First-principles data

(BBrCl2)(BCl3) (Pm) / r2SCAN+rVV10 / E_hull 2 meV/atom / cohesive energy per atom 3.65 eV atom⁻¹ / ρ_calc 2.24 g/cm^3
CdHfSiO5 (C2/c) / r2SCAN meta-GGA / hole effective mass m_h* at 16° from the (100) normal 1.8 m0 / m_h* (∥ b) 5.0 m0 / effective hole mass along a direction tilted 16° from the c axis 6.6 m0
C17H17N3O3 (P-1) / r2SCAN+rVV10 / conduction-band effective mass 4.00 m0
lanthanum gallium germanide La2GaGe3 (Pmm2) / r2SCAN meta-GGA / hyperbolic window width 0.00 eV / mean interband ε″ (800–2500 nm) 47